DFT results

PBEsol run on Mg4Au2In in R-3m, no. 166, neutral interstitial Mg (Mg_i), 28 atoms/cell finished: density of states within about 0.4 eV of the Fermi level = 0.314 states/eV per atom
HSE06 run on Sc2SbSe in Pnma, Sn substituting for Sb, 1 in 8 finished: density of states within about 0.4 eV of the Fermi level = 0.372 states/eV per atom
HSE12s run on Pd3Sn in I4/mmm, no. 139, neutral Sn vacancy defect (v_Sn), 32 atoms/cell finished: density of states within about 0.4 eV of the Fermi level = 0.287 states/eV per atom
r2SCAN+SOC run on VW2B2 in P4/mbm, no. 127, neutral interstitial H (H_i), 30 atoms/cell finished: density of states within about 0.4 eV of the Fermi level = 0.424 states/eV per atom
GAM run on Ba3CaNi in R-3m, Co substituting for Ni, 1 in 7 finished: density of states within about 0.4 eV of the Fermi level = 1.050 states/eV per atom
MS1 run on ordered In0.875Al0.125 in Fm-3m, no. 225, neutral In vacancy defect (v_In) (next to 2 Al and 10 In), 32 atoms/cell (remark: doubtful) finished: density of states within about 0.4 eV of the Fermi level = 0.535 states/eV per atom
r2SCAN+D3(BJ) run on Ta3NbSe8 in R3m (remark: doubtful: the cells may differ in a second way, such as a distortion that only some of them made, so their differences needn't come from the stated change) finished: density of states within about 0.4 eV of the Fermi level = 0.580 states/eV per atom, energy of mixing from TaSe2 and NbSe2 in the R3m structure = -5.518 meV/atom
rMS-RPBEl run on Hf3GaN in Cmcm, no. 63, neutral interstitial H (H_i), 30 atoms/cell finished: density of states within about 0.4 eV of the Fermi level = 0.477 states/eV per atom